Calculated properties

* orthorhombic Sb₃Te [Pmm2, No. 25]: r²SCAN+rVV10 absorptive part of the interband relative permittivity at 3 eV 5.0, absorptive part of the interband relative permittivity at 5 eV 1.7
* Ti2Au8Al [Immm]: DFT (r2SCAN) modulus of the aluminum nuclear quadrupole coupling e²Qq/h 11.9 MHz, highest zero-field quadrupole resonance frequency of the Al nuclei 3.52 MHz
* orthorhombic Al₇Ni₅Ca [Imm2, No. 44]: DFT (r2SCAN) color coordinate L* 76, CIELAB a* 4, color parameter b* 3, chroma in the CIE L*a*b* colour space 5
* cubic cuprous phosphate [P-43m, No. 215]: GW (G₀W₀@HSE06) Z factor at the valence band edge 0.74, QP weight at the CBM 0.83